Simulation summary

gaseous HfCl(NH2), name: amidochlorohafnium by binary-encounter-Bethe (BEB) theory on G0W0 levels//ωB97X-D3(BJ) (remark: not checked against measurements; the spin-orbit correction may lower a closed shell slightly too much) -> ⟨σ_ion v⟩ for Maxwellian electrons at kT_e = 2 eV 1.4e-15 m³/s, ⟨σ_ion v⟩ for Maxwellian electrons at kT_e = 3 eV 6.8e-15 m³/s, ⟨σ_ion v⟩ for Maxwellian electrons at kT_e = 5 eV 2.9e-14 m³/s, ⟨σ_ion v⟩ for Maxwellian electrons at kT_e = 10 eV 1.1e-13 m³/s